First-principles data

DFT-LDA gives intermetallic Hg3Bi2 (Pn-3m) an E_form of 0.24 eV atom⁻¹. DFT-LDA predicts that intermetallic MnCoPt2 (Pmmm) (remark: doubtful: it includes the strain energy of another functional's geometry) has an E_form of -0.14 eV atom⁻¹. vdW-DF-cx predicts that ZnSnO2 (zinc tin oxide) (P21/m) has an E_form of -1.33 eV atom⁻¹. PBE+D3(BJ) gives HfS2Se2Sn (P3m1) an E_form of -0.98 eV atom⁻¹. DFT-LDA predicts that Ge3Pt7Si5Ti (Pm) (remark: doubtful: it includes the strain energy of another functional's geometry) has an E_form of -0.63 eV atom⁻¹. PET-OMAD-S (machine-learned potential) gives As2GaIn4Sb3 (R3m) an E_form of -0.11 eV atom⁻¹. GGA-PBE gives CaSrZr2O6 (calcium strontium zirconium oxide) (P4/mmm) (remark: doubtful: it includes the strain energy of another functional's geometry) an E_form of -3.37 eV atom⁻¹. PET-OMat-S (machine-learned potential) predicts that Ti2Ru4IrAl3 (P4mm) has an E_form of -0.79 eV atom⁻¹. WC gives AsIn5Sb4 (R3m) an E_form of -0.09 eV atom⁻¹. rVV10 gives intermetallic NiAgCu2In2 (P-6m2) (remark: doubtful: it includes the strain energy of another functional's geometry) an E_form of 0.13 eV atom⁻¹. GGA-PBEsol gives Bi2O3 (bismuth oxide) (P-3m1) an E_form of -1.17 eV atom⁻¹. Experimentally, Bi2O3 (monoclinic, P21/c) has a formation enthalpy of -574 kJ/mol (298 K). GGA-PBEsol gives VFeNi6 (Cmmm) an E_form of -0.16 eV atom⁻¹. GGA-PBE predicts that Li8NiSb3 (lithium nickel antimonide) (P63/mcm) has an E_form of -0.44 eV atom⁻¹. GGA-PBE predicts that CdZnTe2 (I4/mcm) has an E_form of 0.04 eV atom⁻¹. GGA-PBE predicts that CaFe2P2 (calcium iron phosphide) (I4/mmm) has an E_form of -0.84 eV atom⁻¹. GGA-PBE predicts that VCoSi (vanadium cobalt silicide) (F-43m) has an E_form of -0.55 eV atom⁻¹.